Computed values

Within PBEsol ΔSCF on r²SCAN+rVV10 geometries, a surface Cu atom (bonded to 9 Cu, and to P of the adsorbate; 0.1 Å above the adsorbate-free surface's top heavy atom) beside reacted PCl3 (split into P (on Cu) and 3 × Cl (on Cu)) on adsorbate-free Cu(111) (coverage 1.14 per nm²) (remark: its lab check passed, but had no case like this; other products may be lower) is found to have an E_B(Cu 2p3/2) (E_F = 0, calibrated to one experimental line) of 932.71 eV and a Cu 2p3/2 CLS relative to the substrate component of -0.10 eV.

Within r²SCAN ΔSCF on r²SCAN+rVV10 geometries, a surface Cu atom (bonded to O, and to Cl of the adsorbate; 0.7 Å below the adsorbate-free surface's top heavy atom; one of 3 alike) beside the adsorbed product of the step HfCl4 → HfCl3* + Cl* on bare, unpassivated (111) Cu2O (coverage 0.81 per nm²) (remark: its lab check passed, but had no case like this; another termination may be more stable; the surface is metastable, as it has a lower form; its calibration, in a metal, may not carry over; the product may have lower forms; less sure, as electrons probably drifted into a level that the hole pulls down; less sure for a transition metal in a compound) is found to have a Cu 2p3/2 core-electron binding energy (CEBE) from the adsorbate-free substrate's vacuum level on a scale anchored to one measured line of 937.31 eV.